DFT results

| Formula | Symmetry | Functional | Remark | E_f [eV atom⁻¹] |
|---|---|---|---|---|
| Ba₉BiAs₂O₃ | P3̄m1, No. 164 | PBEsol | - | -1.56 |
| Ti₅NbAl₂C₄ | P3̄m1, No. 164 | MACE-MPA-0 (machine-learned potential) | - | -0.78 |
| K3NaCu4S4 | C2/m | PET-MAD-S 1.6+D3(BJ) (machine-learned potential) | - | -0.89 |
| ordered Mo₀.₅W₀.₅PtPd | Pmm2, No. 25 | MACE-MPA-0 (machine-learned potential) | - | -0.26 |
| LaZr₈ | I4/mmm, No. 139 | PBEsol | - | 0.08 |
| Zr₃Ti₃GaSb₂ | P6̄2m, No. 189 | r2SCAN+SOC | doubtful: it includes the strain energy of another functional's geometry | -0.73 |
| Ni3Cu7 | C2/m | r2SCAN+rVV10 | - | 0.04 |
| Na₂CdBrCl₃ | Amm2, No. 38 | r²SCAN | - | -1.75 |
| ordered CdS₀.₆Se₀.₂Te₀.₂ | Imm2, No. 44 | r2SCAN+SOC | doubtful: it includes the strain energy of another functional's geometry | -0.74 |
| W2Au10ZnPd3 | Amm2 | TM | doubtful: it includes the strain energy of another functional's geometry | 0.15 |
| TiV₂NiSi₂ | R3̄m, No. 166 | LDA | doubtful: it includes the strain energy of another functional's geometry | -0.02 |
| ZrNbSn₂Se₈ | Pm, No. 6 | MACE-MPA-0 (machine-learned potential) | doubtful: it includes the strain energy of another functional's geometry | -0.66 |